DFT results

At the r²SCAN+rVV10 level, calcium-doped ZnO, rocksalt phase, doping level 25% of cation sites (cell and ions relaxed to zero stress, single Zn₃₆Ca₁₂O₄₈ SQS cell) shows an effective coordination number of Zn of 5.7, a mean bond length of Zn of 2.147 Å, an effective coordination number of Ca of 5.9, a mean bond length of Ca of 2.286 Å, an effective coordination number of O of 5.7 and a mean bond length of O of 2.175 Å. At the ωB97M-V//ωB97X-D3(BJ) level, the gas-phase dissociation ZrF(NMe2)2⁻ → Zr(NMe2)2⁻ + F (remark: not checked against measurements) shows a dissociation energy at 0 K of 6.84 eV. At the HSE06 level, a regular C-C bond with added O near the interface of SiO2 on the polar faces of 4H-SiC (model 4) (depth 1.1 Å in the 4H-SiC, SiO₂ on Si-face (0001), interface 1) (remark: one site in one model; the passivant doesn't stay bonded at the defect; the defect moves or rebonds away from this site; this method missed its lab check) shows an isotropic C-13 hyperfine coupling of the atom with the most spin (charge state +1) of 259.1 MHz. At the r²SCAN ΔSCF level, an Al atom (bonded to 4 O at 1.85 to 1.99 Å; 1.6 Å from the defect's centre; 3.1 Å into the amorphous Al2O3 from the electrode's outer plane) at an O vacancy (2.0 Å into the amorphous Al2O3 from the electrode's outer plane) in a stack of amorphous Al₂O₃ film with TaN(001) top and bottom electrodes and 4.8 × 10¹⁴ cm⁻² of extra oxygen (remark: atoms' shifts narrowly missed their lab check; one small model of the interface; the stack has a lower, rebuilt form; a lower structure may be missing; the oxide's binding energies are probably too high) shows a core-level Al 2p binding energy (from the Fermi level, calibrated to one measured line) of 73.97 eV. According to optB88-vdW//rev-vdW-DF2, the surface species SiHOCH(CH₂N(CH₃)₂)(CH₃) on Si-terminated NiSi₂(111) (remark: the same calculation in rev-vdW-DF2 missed its lab check) has a formation energy (against CH4(g), NH3(g), H2O(g), SiH4(g) and H2(g)) of 2.82 eV. At the RPBE//rev-vdW-DF2 level, MoO(CH₃)Cl₃/Mo(111) (remark: the same calculation in rev-vdW-DF2 missed its lab check; some starts fell apart, so it may be short-lived) shows a formation energy (against Mo(s), CH4(g), HCl(g), H2O(g) and H2(g)) of -3.94 eV. At the rev-vdW-DF2 level, the reaction Si(CH3)(OCH(CH2N(CH3)2)(CH3))* → dmap* + SiCH3* on Ni(111) (dmap: 1-dimethylamino-2-propoxide) (remark: this method missed its lab check) shows an activation barrier from the adsorbed reactant of 0.91 eV. At the rev-vdW-DF2 on r²SCAN+rVV10 geometries level, one H2O molecule in amorphous SiOₓ with x = 1.5 (modelled as Si44O66) (remark: not checked against measurements; the glass is a bond-switching model) shows a solution energy at the lowest site (from the free gas, negative if bound, median over 5 cells) of -0.57 eV. At the r²SCAN+rVV10//rev-vdW-DF2 level, *HCO → *CH + *O over Rh(111) (remark: the same calculation in rev-vdW-DF2 missed its lab check; the slab's lower magnetic state isn't used) shows an activation barrier from the adsorbed reactant of 1.32 eV. According to r²SCAN + T-matrix and Boltzmann transport, substitutional Ge on the P site in indium monophosphide (defects of charge -1 at 1×10²⁰ cm⁻³, 300 K, single-mode relaxation time approximation, no scattering by free electrons or holes) (remark: this method missed its lab check on dopants that give free carriers; the defect's scattering is probably a little low) has a phonon frequency (below which 50% of the heat is carried) of 1.3 THz and a phonon mean free path (below which 50% of the heat is carried) of 400 nm. According to RPBE ΔSCF on r²SCAN+rVV10 geometries, a surface Si atom (bonded to 3 Co and 3 Si, and to Co of the adsorbate; 0.1 Å above the adsorbate-free surface's top heavy atom) beside reacted Co2(CO)8 (split into 2 × C4CoO4 (on Co and Si)) on bare CoSi2(111), ending in a Si-Co-Si trilayer (coverage 0.91 per nm²) (remark: its lab check passed, but had no case like this; other products may be lower) has a core-level Si 2p3/2 binding energy (from the Fermi level, calibrated to one measured line) of 99.20 eV and a core-level Si 2p3/2 binding-energy shift (relative to the substrate's own line) of -0.29 eV. According to transition-state theory on HSE06-D3(BJ)//r²SCAN+rVV10, bis(ethylcyclopentadienyl)ruthenium adsorbed on a full inhibitor layer of butanethiol (bound by BuSH + OH* → C4H9S* + H2O; 3.0 per nm²), less one molecule per cell, on hydroxylated m-ZrO₂(1̄11) with 4.5 × 10¹⁴ bridging OH/cm² (at a gas pressure of 10 Pa, in a 1.33 nm² simulation cell) (remark: not checked against measurements; with estimated vibrations) has a log10 of the equilibrium fractional coverage by the intact molecule, ignoring reactions (250 °C) of -2.5. At the LDA on r²SCAN+rVV10 geometries level, an Si_Hf + V_O complex at the (010)-plane 180° domain wall in Pca2₁ orthorhombic Hf₀.₅Zr₀.₅O₂ (DW with tetragonal motif retained and polar layers lined up, [001] layered cation order, net defect charge 0 e, frac. coords (0, 0, 0) and (0.25, -0.25, 0.25) in the nonpolar parent, O site (CN 3), 53 Å² of DW per defect) (remark: not checked against measurements; the defect partly reverses its neighbours) shows a size of its energy difference between the two domains of 0.362 eV. According to vdW-DF2, benzotriazole adsorbed on TiN(111), with a full layer of NH in the places of the next N (coverage 1.08 × 10¹⁴ cm⁻², molecular state) (remark: not checked against measurements; an idealized termination) has an adsorption energy (negative if bound) of -0.60 eV. According to PBE0-D3(BJ)//ωB97X-D3(BJ), ion-pair production in the gas phase (e + SeHI → SeI⁺ + H⁻ + e) (remark: not checked against measurements) has a thermochemical threshold energy at 0 K of 10.99 eV. At the r²SCAN+rVV10 level, adsorbed Si₂H₆ on a hydroxylated wurtzite ZnO(101̄0) slab with 3.0 terminal OH, 3.0 bridging OH and 3.0 H₂O per square nanometre (coverage 0.75 × 10¹⁴ cm⁻², molecular state) (remark: some Bader basins are ill defined) shows a net Bader charge on the adsorbate of 0.02 e. At the ωB97M(2)//PBE0-D3(BJ) level, the gas-phase reaction La(Me-amd)3 + H2O → La(OH)(Me-amd)2 + HMe-amd (Me-amd: N,N'-dimethylacetamidinato) (remark: not checked against measurements) shows a reaction enthalpy at 298 K of 8.9 kJ/mol. According to PBEsol on r²SCAN geometries, Ru interstitial in hydrogenated amorphous silicon nitride (a-SiN:H, 20 at.% H) (lowest-energy site per supercell, averaged over supercells) (remark: not checked against measurements; the glass is a bond-switching model; charge or spin leaves the guest in some cells; an electronic state is unsure; the guest binds to a flaw of the glass in some cells; inside a band) has a transition level above valence band (+4/+3) of -1.08 eV and a transition level above valence band (+3/+2) of -0.58 eV. At the PBEsol level, wz-AlN with a cation-site B concentration of 4.17% ((0001) film, biaxial strain ε = +1%, one quasi-random cation arrangement in an Al₄₆B₂N₄₈ cell) (remark: not checked against measurements) shows a lattice constant a of 3.122 Å and a lattice constant c of 4.919 Å. At the r²SCAN on r²SCAN+rVV10 geometries level, a surface Ta atom (bonded to 3 N; level with the surface's top heavy atom; one of 12 alike) of bare θ-TaN(0001), ending in Ta shows a Bader charge of Ta (ground state) of 0.76 e and a Bader charge of Ta (with the core hole, counting its charge) of 0.09 e. According to PBEsol, the perovskite compound SrZrO₃ (-2% biaxial strain in the (110) film plane, Pnma symmetry, axes of the pseudocubic cell with a ≤ b) (remark: not checked against measurements) has a lattice constant a of 4.088 Å, a lattice constant b of 4.088 Å, a lattice constant c of 4.008 Å, a volume per formula unit of 66.92 Å³, a mean bond angle at the anions that join octahedra of 153.9 degrees and a largest deviation of a cell angle from 90° of 2.2 degrees. According to HSE06 (relaxed in HSE06), an additional H2O unit in noncrystalline Ga₂O₃ (present as the molecule or as two hydroxyl species) (at a site beside a void where it rests at charge 0 as two hydroxyls, with O bonded to Ga at 1.90 Å, Ga at 1.92 Å, and O bonded to Ga at 1.87 Å, Ga at 2.25 Å, Fermi level at the conduction band minimum, against water vapour) (remark: a learned potential made the glass; not checked against measurements, and a related check on crystals missed; without dispersion; one site in one model) has a formation energy (charge 0) of -1.09 eV. At the harmonic transition-state theory on RPBE//rev-vdW-DF2 level, CHCHCHCHCCHCHCH* dissociation into CHCHCHCHC* and CHCHCH* on the Al-terminated θ-CuAl₂(001) surface (remark: the surface itself rearranges) shows a log10 of the forward rate constant in s⁻¹ (200 °C) of -0.9, a log10 of the forward rate constant in s⁻¹ (300 °C) of 1.5, a log10 of the forward rate constant in s⁻¹ (400 °C) of 3.2 and a log10 of the backward rate constant in s⁻¹ (300 °C, per site at unit coverages) of 0.3. At the r2SCAN level, an In atom (neighbours O at 2.02, 2.11 and 2.21 Å; H at 1.75 Å; nearest metal In at 3.19 Å; 1.75 Å from the defect) at an O vacancy holding one H (charge -1; as H on metal; the missing O was bonded to 3 In and 1 Ga; nearest metals In at 2.2 Å, In at 2.2 Å, Ga at 2.6 Å, In at 2.9 Å and In at 3.0 Å) in amorphous In-Ga-Zn oxide (In:Ga:Zn = 4:1:1) (remark: not checked against measurements; a learned potential made the glass; metals trap two of the electrons, and in HSE06 such forms are almost never as stable as charge +1; includes a lasting rearrangement of the glass; without the cell's charged background, about 0.2 eV higher per unit of positive charge; with the core hole its sign may differ) shows an initial-state In 1s binding-energy shift (relative to its element's mean in the defect-free film) of 0.48 eV and an initial-state In 1s binding-energy shift (relative to the same atom without the defect) of 0.10 eV. According to r2SCAN, a Ga atom (bonded to 4 O; 3.53 Å from the defect) at an O vacancy holding one H (charge +1; as H on metal; the missing O was bonded to 1 In and 2 Ga; nearest metals Ga at 1.8 Å, Ga at 2.2 Å, In at 2.5 Å, Ga at 2.8 Å and In at 3.6 Å) in amorphous ternary oxide containing indium and gallium in a mole ratio of 1 to 1 (remark: such values missed their lab check; a learned potential made the glass) has a quadrupole coupling C_Q of ⁷¹Ga of 16.3 MHz and a field-gradient asymmetry η of 0.51. At the LAK on r²SCAN geometries level, an In atom (bonded to 6 O; 2.58 Å from the defect) at interstitial H (charge +1; as a hydroxyl; nearest metals Zn at 2.3 Å, In at 2.6 Å, Ga at 2.6 Å, Zn at 2.7 Å and In at 3.0 Å) in a-InGaZnO₄ cooled at a rate of 270 × 10¹² K/s (remark: such values missed their lab check, which had only other elements; a learned potential made the glass; the sign means little, as η is near 1) shows a quadrupole coupling C_Q of ¹¹⁵In of -197 MHz. According to r2SCAN, a Ge dangling bond (backed by three Ge) with added Cl near the interface of Al2O3 on Ge(001) (0.5 Å into the Ge from interface 2, the lower (001) face of Ge against Al2O3) (remark: one site in one model; the site was built around H, so may be tight; a lower structure may be missing; not checked against measurements) has a passivation reaction energy (negative if exothermic) exchanging atoms with Cl2 molecules (Fermi level at mid-gap of Ge) of -1.19 eV and a passivation reaction energy (negative if exothermic) from HCl, releasing 1/2 H2 (Fermi level at mid-gap of Ge) of -0.22 eV. At the RPBE level, Al_5 cluster adsorbed on Ir(111) (unreacted with the surface) (remark: the same calculation in r2SCAN+rVV10 missed its lab check; a larger cell may hold a lower, longer shape) shows an energy of the heaped or upright form less the flat-lying form of 1.34 eV. At the HSE06 level, an O vacancy holding one H in amorphous In-Ga-Zn oxide (In:Ga:Zn = 3:2:1) (mean over sites, Fermi level at the conduction band minimum, against ½O2 and ½H2) (remark: a learned potential made the glass; not checked against measurements) shows a formation energy (charge +1) of 3.06 eV. According to LAK with a full core hole on r²SCAN geometries, an O atom (neighbours Ga at 1.83 Å (which has 4 O), Ga at 1.86 Å (3 O), Zn at 1.93 Å (4 O); 2.71 Å from the defect) at an O vacancy (charge 0; the missing O was bonded to 3 In and 1 Ga; nearest metals Ga at 1.8 Å, In at 2.0 Å, In at 2.4 Å, In at 2.5 Å and Ga at 3.5 Å) in amorphous oxide with a metal composition of In:Ga:Zn = 2:1:2 (spectral broadening 1 eV, measured ZnO peak used as the energy calibration standard) (remark: such values missed their lab check; a learned potential made the glass) has an onset of the O K-edge absorption (where the cross-section reaches 0.25 Mb) of 532.32 eV, a centroid of the O K-edge absorption (over 528 to 548 eV) of 539.14 eV, a peak energy of the O K-edge absorption (1st of 4 peaks) of 534.7 eV, a peak energy of the O K-edge absorption (2nd of 4 peaks) of 538.3 eV, a peak energy of the O K-edge absorption (3rd of 4 peaks) of 540.4 eV and a peak energy of the O K-edge absorption (4th of 4 peaks) of 543.7 eV. According to r²SCAN-D4//ωB97X-D3(BJ), the reaction AgF₂(g) → AgF(g) + F(g) (remark: not checked against measurements) has a bond dissociation energy at 0 K of 2.45 eV. At the r²SCAN molecular dynamics level, the O PKA in aluminum(III) oxide (corundum-type, 4-fold Al coordination, 190-atom cell, T = 0 K, single 24.8 eV recoil event along [-0.2 -0.8 1 -0.17], 61° from the vector to a bonded neighbor, aimed to pass 0.9 Å from the Al atom 3.1 Å ahead) shows a potential energy over the perfect crystal's (at 28.36 fs) of 17.31 eV, a potential energy over the perfect crystal's (at 43.68 fs) of 19.66 eV, a potential energy over the perfect crystal's (at 61.85 fs) of 19.29 eV, a potential energy over the perfect crystal's (at 95.3 fs) of 17.43 eV, a potential energy over the perfect crystal's (at 140.3 fs) of 16.71 eV and a potential energy over the perfect crystal's (at 207.8 fs) of 15.74 eV.